Calculated properties

Calculations on Co2FeSbO6 (R3) with r2SCAN+U yield a magnetic moment of 0.0 μB/atom.
Calculations on orthorhombic Br1 C8 K1 (Pmmm) with r2SCAN+rVV10 yield a formation energy of -0.3 eV/atom.
Calculations on tetragonal Ir1 Ni1 Zr4 (I422) with r2SCAN meta-GGA yield a volume of 19 Å³/atom.
Calculations on tetragonal Cu3 In3 Se8 Si1 (P4̄) with HSE06 hybrid DFT yield a theoretical least direct gap of 1.43 eV.